Simulation summary

Formula & Symmetry & Method & Formation energy [eV/atom] \\
\hline
Cu1 Pd6 U1 & No. 123 & r2SCAN & -0.41 \\
O4 Pt1 Te1 & No. 84 & r2SCAN & -0.55 \\
Ag1 Ga1 Mg2 Se4 & No. 121 & r2SCAN & -1.00 \\
O8 Ta3 V1 & No. 8 & r2SCAN & -2.86 \\
Sr7SiN6 & Pbcn & r2SCAN & -0.92 \\
Cd5 O6 Zn1 & No. 12 & r2SCAN & -1.28 \\
MgCu2-type ZrW$_2$ & - & r2SCAN & -0.14 \\
Fe11 O16 Ti1 & No. 58 & r²SCAN+U & -1.80 \\
stannite-type Cu$_2$ZnSiTe$_4$ & - & r2SCAN & -0.23 \\
PrGaTe2 & P21/m & r²SCAN+rVV10 & -1.18 \\
La3 Sb1 Te3 & No. 11 & r²SCAN+rVV10 & -1.68 \\
Ag2 Ge1 Se1 Te2 & No. 36 & r²SCAN+rVV10 & -0.08 \\
Ba2 O6 Ta1 Yb1 & No. 225 & r2SCAN & -3.38 \\
Ge1 Ta1 & No. 198 & PBEsol & -0.37 \\
Mo2 O6 V1 & No. 136 & r²SCAN+rVV10 & -2.31 \\
Ag4 Sn4 Y3 & No. 71 & r2SCAN & -0.54 \\